First-principles data

Compound & Space group & Case & Functional & Remark & Result \\
\hline
Pd2LaMgLi & I-4m2, No. 119 & [100] axis strained uniaxially by -0.8% & hybrid DFT (HSE06) & - & near-Fermi-level density of states (DOS, window half-width ≈ 0.2 eV) 0.445 states/eV per atom \\
NaBO2 & I-42d, No. 122 & - & DFT-PBEsol & - & lowest optical-branch frequency at the BZ center (negative for an imaginary mode) 164.2 cm⁻¹ \\
InRhPtSc & F-43m, No. 216 & - & DFT-PBEsol & - & near-Fermi-level density of states (DOS, window half-width ≈ 0.2 eV) 0.735 states/eV per atom; mean Fermi velocity ⟨vF⟩ 4.585 10⁵ m/s; intraband plasma frequency ωp (isotropic average) 5.729 eV; orientationally averaged ρλ figure of merit 8.532 10⁻¹⁶ Ω m² \\
TlSbF6 & R-3, No. 148 & - & r2SCAN+SOC & - & reciprocal of the direction-averaged inverse hole effective mass 3.594 m_0 \\
Fe8WMo & Cmmm, No. 65 & - & r2SCAN+rVV10 & - & magnetization M 1.83 Bohr magnetons per atom \\
Ta2Rh & I4/mcm & - & MS-PBEl & - & near-Fermi-level density of states (DOS, window half-width ≈ 0.2 eV) 0.735 states/eV per atom \\
CsRb2AgF4 & Imm2 & - & DFT (r2SCAN) & without LO-TO splitting & highest-frequency Γ mode without LO–TO splitting 324 cm⁻¹ \\
BaSrGa2Si2 & P4mm & - & DFT-PBEsol & - & near-Fermi-level density of states (DOS, window half-width ≈ 0.2 eV) 0.433 states/eV per atom; intraband plasma frequency ωp (isotropic average) 4.804 eV; ωp (basal plane) 5.748 eV; Drude plasma energy ħω_p along the c axis 1.780 eV; orientationally averaged ρλ figure of merit 17.85 10⁻¹⁶ Ω m²; basal-plane ρλ 12.91 10⁻¹⁶ Ω m² \\